r²SCAN gives a neutral manganese-on-silicon antisite (MnSi) (site 3 of 3) in Mn11Si5 [No. 221] (Si-rich case, periodic cell with 32 atoms) (remark: doubtful) a defect formation enthalpy ΔH_f of -0.35 eV.
N12 gives a neutral aluminum vacancy defect (VAl) (site 2 of 3) in ordered Ga0.25Al0.75P0.25Sb0.75 [No. 160] (pure-element reservoirs, 32-atom supercell) (remark: doubtful: it includes the strain energy of another functional's geometry) a defect formation enthalpy ΔH_f of 2.19 eV.